## 1T-hafnium(IV) selenide, sulfur-on-selenium substitution, 1 out of 18
r2SCAN+D3(BJ) results
cell parameter a: 3.744 Å
unit-cell edge length c: 6.199 Å
average distance from the dopant site to its 3 nearest neighbors: 2.542 Å
relative variation of the volume per atom: -0.561 %

## D019 Ir3W [No. 194], (10-11) slab, 12.9 Å thick
HSE06 results
remark: doubtful: it includes the strain energy of another functional's geometry
surface energy: 3.7 J/m^2